Simulation summary

HSE06 hybrid DFT run on O_i near the a-HfO2/a-In2O3 interface, 1.1 Å into the amorphous In2O3 from interface 2, bonded to 2 In + 1 O at charge +2, bonded to 1 Hf + 3 In at charge -2 (remark: one site in one model; a metastable level; the glass itself may hold the carrier; includes a wider rearrangement of the stack; the defect moves or rebonds away from this site; not converged with the cell's size; its depth differs with its charge; this method missed its lab check; includes rebonding) finished: vertical trap level ET − EV(a-In2O3) for charge +1 → 0 = 3.08 eV, energy gained by relaxing the defect in charge state 0 from the geometry of charge state +1 = 2.40 eV, configuration coordinate displacement ΔQ for the +1/0 transition = 39.9 amu^½ Å